Calculated properties

Cs4Cu3F10 [C2, no. 5] by r²SCAN → gap slope with pressure -78.9 meV/GPa, calculated gap slope with log volume 2.46 eV, calculated least direct gap slope with log volume 2.43 eV, log moment slope with log volume 0.04, hydrostatic bulk modulus 31.2 GPa